Calculated properties

[MS1] InFeF6 (P-1) (remark: doubtful: it includes the strain energy of another functional's geometry): formation energy from the elements = -2.38 eV atom⁻¹
[PET-OMat-S (machine-learned potential)] Ba2SiS2Se2 (P21/m): formation energy from the elements = -1.56 eV atom⁻¹
[DFT (LDA)] Cd3 Zr1 (#123): formation energy from the elements = -0.14 eV atom⁻¹
[MACE-MPA-0 (machine-learned potential)] Ag2 In1 O4 (#88): formation energy from the elements = -0.70 eV atom⁻¹
[DFT (PBEsol)] CuInPbTe3Se (P1): formation energy from the elements = -0.14 eV atom⁻¹
[hybrid DFT (HSE06)] Pt2ZnGa2 (P-3m1): formation energy from the elements = -0.73 eV atom⁻¹
[r2SCAN+D3(BJ)] Rh1 Sc5 (#12): formation energy from the elements = -0.35 eV atom⁻¹
[PET-OMat-S (machine-learned potential)] Cu1 Hf1 In1 Pt1 (#216): formation energy from the elements = -0.56 eV atom⁻¹
[DFT (LDA)] LaLuNb2O8 (I-4) (remark: doubtful: it includes the strain energy of another functional's geometry): formation energy from the elements = -3.51 eV atom⁻¹
[BLYP] O6 Pb1 Sn1 Ti2 (#38): formation energy from the elements = -2.48 eV atom⁻¹
[rev-vdW-DF2] As1 Cu2 (#129) (remark: doubtful: it includes the strain energy of another functional's geometry): formation energy from the elements = 0.03 eV atom⁻¹
[hybrid DFT (HSE06)] BaAu2GaGe (I-4m2): formation energy from the elements = -0.50 eV atom⁻¹
[DFT (PBEsol)] Ge1 N8 Si3 Zn4 (#1): formation energy from the elements = -0.75 eV atom⁻¹
[DFT (PBEsol)] Al2 Ta1 Ti1 (#47): formation energy from the elements = -0.32 eV atom⁻¹
[WC] H4 Lu1 Y1 (#129), superlattice, 2/2 stacking: formation energy from the elements = -0.76 eV atom⁻¹
[DFT (r2SCAN)] Ge2 Si2 W1 Zr1 (#99): formation energy from the elements = -0.21 eV atom⁻¹
[hybrid DFT (HSE06)] Au2Pd (I4/mmm) (remark: doubtful: it includes the strain energy of another functional's geometry): formation energy from the elements = -0.10 eV atom⁻¹
[MACE-MPA-0 (machine-learned potential)] Bi1 In1 O2 Sc1 (#107): formation energy from the elements = -1.75 eV atom⁻¹
[SevenNet-l3i5 (machine-learned potential)] Co3Cu (P4/mmm): formation energy from the elements = 0.05 eV atom⁻¹
[hybrid DFT (HSE06)] MgCu2O4 (I41/a) (remark: doubtful: it includes the strain energy of another functional's geometry): formation energy from the elements = -1.02 eV atom⁻¹
[DFT (r2SCAN)] Pt1 Rh1 Si1 (#216): formation energy from the elements = -0.87 eV atom⁻¹
[TPSS] β-Mg₂P₂O₇ (remark: doubtful: it includes the strain energy of another functional's geometry): formation energy from the elements = -2.57 eV atom⁻¹
[DFT (PBEsol)] Al2 Cu1 Pt1 (#225): formation energy from the elements = -0.66 eV atom⁻¹
[r2SCAN+D3(BJ)-ATM] Al2 Ga1 In1 N4 (#38): formation energy from the elements = -0.96 eV atom⁻¹
[DFT (PBEsol)] As2 Ga1 Ti6 (#189): formation energy from the elements = -0.75 eV atom⁻¹
[hybrid DFT (HSE06)] ordered TiSi₀.₇₅Ge₀.₂₅ (#65): formation energy from the elements = -0.55 eV atom⁻¹
[PET-OMAD-S (machine-learned potential)] Al5 Ta1 Ti2 (#139): formation energy from the elements = -0.33 eV atom⁻¹
[DFT (PBEsol)] Al9 Ta2 W1 (#69): formation energy from the elements = -0.25 eV atom⁻¹
[DFT (LDA)] Al1 Cu1 Nb1 Pt1 (#216): formation energy from the elements = -0.43 eV atom⁻¹
[r2SCAN+rVV10] Ga3 Sr1 Zn2 (#191) (remark: doubtful: it includes the strain energy of another functional's geometry): formation energy from the elements = -0.28 eV atom⁻¹
[DFT (LDA)] Br1 Cl4 Cs2 O1 Ta1 (#107): formation energy from the elements = -2.26 eV atom⁻¹
[hybrid DFT (HSE06)] KCu4P3 (R-3m): formation energy from the elements = -0.07 eV atom⁻¹